Computed values

crystal & symmetry & system & method & result \\
\hline
3C-SiC & F-43m & Co on Si's site, 3C polytype, charge -2, spin 3/2, about Td symmetry & DD-PBE0 on HSE06 geometries & net spin on all the C atoms 0.44 electrons; net spin on all the Co atoms 2.29 electrons; net spin on all the Si atoms 0.27 electrons \\
C & Fd-3m & S–H defect pair (S_C–H_i), q = 0, S = 1/2, approximate Cs symmetry & DD-PBE0 on HSE06 geometries & net spin on all the C atoms 0.68 electrons; net spin on all the H atoms 0.02 electrons; net spin on all the S atoms 0.31 electrons \\